## Be5Ge2Si3N10 (P-4m2)
HSE06 results
theoretical least direct gap: 4.65 eV
theoretical band gap with spin-orbit coupling: 4.59 eV
density: 4.01 g/cm³
energy above competing phases: 17 meV/atom

## Li3Zr3TiNi4In3Pb (R3m), temperature: 300, bands: hse06, carriers: electrons, doping: 19
strained cells' levels (r2SCAN, without spin-orbit coupling) results
electrons' deformation potential: 0.2 eV

## Rb2YReN4 (Pc)
r²SCAN results
density: 4.95 g/cm³
energy above competing phases: 40 meV/atom
cohesive energy: 4.84 eV/atom

## Sc3HfN4 (Cmmm)
r²SCAN results
volume: 11.4 Å³ per atom